DFT results

MS1 predicts that Zn substituting for Ti in C15 TiCo2 [Fd-3m] (1 in 8) has a density of states N(E) averaged over approximately EF ± 0.4 eV of 1.286 states/eV per atom.
r2SCAN+D3(BJ) gives O5 P1 Rh1 [C2/c, No. 15] a density of states N(E) averaged over approximately EF ± 0.4 eV of 0.378 states/eV per atom, a spin polarization around the Fermi energy of -27.88 % and a largest local spin magnetic moment μ_spin of 0.558 Bohr magnetons.
MN12-L gives WP2 (tungsten diphosphide) [Cmc21, No. 36] a density of states N(E) averaged over approximately EF ± 0.4 eV of 0.174 states/eV per atom.
r2SCAN meta-GGA gives tin on the iron site in L21 FeCo2Ga (site fraction 1/8) a density of states N(E) averaged over approximately EF ± 0.4 eV of 0.478 states/eV per atom, a spin polarization around the Fermi energy of -17.82 %, a net spin magnetisation per cell of 37.3 Bohr magnetons and a largest local spin magnetic moment μ_spin of 2.997 Bohr magnetons.
HSEsol gives a neutral Ga vacancy (next to 2 Ga and 10 V) in V5Ga3 [I-4m2] (32-atom cell) a density of states N(E) averaged over approximately EF ± 0.4 eV of 0.486 states/eV per atom.
DFT-LDA gives As substituting for Sn in CaCuSn [Pnma] (1 in 8) a density of states N(E) averaged over approximately EF ± 0.4 eV of 0.411 states/eV per atom.
BEEF-vdW predicts that Ir1 Ni1 Y2 [Fm-3m, No. 225] has a density of states N(E) averaged over approximately EF ± 0.4 eV of 0.550 states/eV per atom.
DFT (PBEsol) gives a neutral Bi-on-Co antisite in Co2BiO6 [P-31m] (27-atom cell) a density of states N(E) averaged over approximately EF ± 0.4 eV of 0.585 states/eV per atom, a spin polarization around the Fermi energy of -33.12 %, a net spin magnetisation per cell of 3.407 Bohr magnetons and a largest local spin magnetic moment μ_spin of 0.537 Bohr magnetons.
r2SCAN+SOC predicts that a neutral carbon monovacancy in C2 In1 Se1 Zr4 [P-6m2, No. 187] (32-site supercell) has a density of states N(E) averaged over approximately EF ± 0.4 eV of 0.356 states/eV per atom.
r2SCAN+D3(BJ)-ATM gives Nb2 Si6 Ti1 [C222, No. 21] a density of states N(E) averaged over approximately EF ± 0.4 eV of 0.274 states/eV per atom.
r2SCAN meta-GGA predicts that a neutral iridium monovacancy in Ir1 K2 O4 [C2/m, No. 12] (28-site supercell) has a density of states N(E) averaged over approximately EF ± 0.4 eV of 0.359 states/eV per atom, a spin polarization around the Fermi energy of 61.54 % and a net spin magnetisation per cell of 0.998 Bohr magnetons.
TM gives phosphorus on the sulfur site (next to 3 Sn) in S4 Se4 Sn3 W1 [R3m, No. 160] (site fraction 1/8) (remark: doubtful: the average over energy may be far from the value at the Fermi level itself, and can even change the other way) a density of states N(E) averaged over approximately EF ± 0.4 eV of 0.433 states/eV per atom.